DFT results

Within band alignment in G0W0 (on r2SCAN's bands), the (110) surface of Cs2HfI4Br2 [Imm2] (remark: about 0.4 eV more on a face of like energy) is found to have a margin for making oxygen at pH 7 by G0W0 of 1.74 eV.